First-principles data

Compound	Symmetry	Method	Shear modulus [GPa]	Young's modulus [GPa]	lab value
α-silver gallium oxide	R-3m	r2SCAN	49	133	-
cubic TiV2O4	Fd-3m	r2SCAN+U	68	181	-
orthorhombic Y3Ni4Ga4	Immm	r2SCAN	37	98	-
TiFe14Si	Cmmm	r2SCAN	75	195	-
Zr5Te4	I4/m	r2SCAN	35	90	-
tetragonal Ba10Bi4O3	I4/mmm	r2SCAN	19	49	-
hexagonal Y3PtAl3Ge2	P-62m	r2SCAN	57	144	-
tetragonal LiCuIn2Se4	I-4	r2SCAN+rVV10	18	49	-
MgRh2Sn	Fm-3m	r2SCAN	66	175	-
rhombohedral Re4As6Se3	R3m	r2SCAN	71	175	-
wakefieldite (yttrium orthovanadate)	-	r2SCAN+U	53	141	Young's modulus = 133 GPa
monoclinic ScMoO2	C2/c	r2SCAN+U	64	167	-
trigonal NaIn2Sn3	P-3m1	r2SCAN+rVV10	7	21	-
tetragonal Pd5TlAs	P4/mmm	r2SCAN	52	141	-
tetragonal Li5Ba3Cu2	P4/mbm	r2SCAN	9	23	-
cubic PrPd4Ag	F-43m	r2SCAN	47	126	-
akimotoite (magnesium metasilicate)	R-3	r2SCAN	134	332	shear modulus = 132 GPa (akimotoite); MgSiO3 (phase not stated): Young's modulus = 90 GPa (ceramic)
β-ditantalum nitride	-	r2SCAN	163	415	Ta2N (P63/mmc): Young's modulus = 350 GPa (as-sputtered, less dense than annealed film, on sapphire, nanoindentation)
rhombohedral Ra3Cr2Se6	R-3c	r2SCAN	26	66	-
orthorhombic La3ZnSi2	Pnma	r2SCAN+rVV10	32	80	-
CoMn2O4	I41/amd	r2SCAN	63	166	-
CdZn2Te3	Imm2	r2SCAN+rVV10	20	54	-
orthorhombic Hf4PdCu	Cmmm	PBEsol	60	156	-
triclinic Fe7Co4Ga	P-1	r2SCAN	98	249	-